Calculated properties

## lead iodide(001) (space group P4₂/mnm), d_slab = 4.7 Å
GGA-PBEsol results
average nearest-neighbour interatomic distance: 2.956 Å
film thickness (nucleus to nucleus): 2.721 Å
min. internuclear distance: 2.956 Å

## NbMoSe4, Ga substituting for Nb in a sheet, 16.7% Ga
GGA-PBEsol results
WF: 5.48 eV